DFT results

Formula; Symmetry; Case; Theory; Result; observed
Al4Ga3In; Pm; -; PBEsol; "average distance between Ga and its 12 nearest neighbours 2.931 Å; average distance between In and its 12 nearest neighbours 3.019 Å"; -
ZnLi6O4; P42/nmc; -; PBE; "calculated max. energy gap near EF 3.605 eV; calculated energy of the lowest unoccupied state relative to the highest occupied state 3.605 eV"; -
Pt3TeSe5; P3m1; Bi substituting for Pt (site 2 of 3), 1 in 12; r2SCAN+D3(BJ); density of states within about 0.4 eV of the Fermi energy 0.237 states/eV per atom; -
CdAg; R-3m; -; optB88-vdW; density of states within about 0.4 eV of the Fermi energy 0.261 states/eV per atom; -
NaLiY2Se4; C2/m; (010) surface, 4.1 Å film; HSE06@PBE; calculated smallest valence-to-conduction band gap at the same k-point 3.820 eV; -
B2 CoFe; Pm-3m; (110) surface, 4.0 Å film; PBEsol; "density of states within about 0.2 eV of the Fermi energy 0.778 states/eV per atom; degree of spin polarisation around EF -54.35 %; highest spin moment of any atom 2.763 μB"; -
RuTiSr2O6; P4/mmm; scandium-for-strontium substitution, 1/8 substitution; PBE; "unit cell dimension a 5.561 Å; c lattice constant 3.924 Å; average distance from the dopant site to its 12 nearest neighbors 2.667 Å; relative variation of the volume per atom -0.978 %"; -
Bi2Mg2Ca; P-3m1; (0001) facet, thickness t = 7.6 Å; r2SCAN; conduction band minimum below the vacuum level 2.76 eV; -
PbBi; P4/mmm; (110) surface, 10.0 Å film; r2SCAN; E_vac − EF 3.72 eV; -
HfSeTe; P3m1; -; rev-vdW-DF2; average volume per atom 28.1 Å3/atom; -
ZnHgS2; P63mc; -; r2SCAN; "unit cell dimension a 3.973 Å; c lattice constant 13.22 Å"; -
WMo3Se2Te6; Pmm2; -; rev-vdW-DF2; electron band mass 0.61 m_0; -
Pb2SnGeSi8; Cm; -; MACE-MPA-0 (machine-learned potential); average volume per atom 24.7 Å3/atom; -
SnCuO2; P4mm; sheet, 3 layers; PBE+D3(BJ); calculated energy gap 0.00 eV; -
Ge7SeTe6; R3; -; LDA; "calculated max. energy gap near EF 0.464 eV; calculated energy of the lowest unoccupied state relative to the highest occupied state 0.464 eV"; -
beta-tin; I41/amd; (110) facet, thickness t = 8.2 Å; PBEsol; E_vac − EF 4.43 eV; Sn (I41/amd): work function 4.4 eV (W0 in W = W0 + alpha T, extrapolated to 0 K, thermionic emission)